Q: What does r2SCAN with spin–orbit coupling give for C₁₄H₁₄ClNO₂S (space group #2)?
A: The spin splitting ΔEVB is 0.00 meV, the α (VB spin splitting) is 0.00 eV Å, the CB spin splitting is 0.00 meV and the SOC-induced spin-splitting parameter α (conduction band) is 0.00 eV Å.

Q: What does r2SCAN with spin–orbit coupling give for HgAsP (space group R3m)?
A: The spin splitting ΔEVB is 0.00 meV, the CB spin splitting is 0.00 meV and the SOC-induced spin-splitting parameter α (conduction band) is 0.08 eV Å.

Task: estimate the r2SCAN with spin–orbit coupling result for Hf₃Na₂O₈Pb (space group #160).
Answer: spin splitting ΔEVB 9 meV and CB spin splitting 0.00 meV

Q: What does r2SCAN with spin–orbit coupling give for CaF₅Ir (space group #15)?
A: The spin splitting ΔEVB is 0.00 meV, the α (VB spin splitting) is 0.00 eV Å, the CB spin splitting is 0.00 meV and the SOC-induced spin-splitting parameter α (conduction band) is 0.00 eV Å.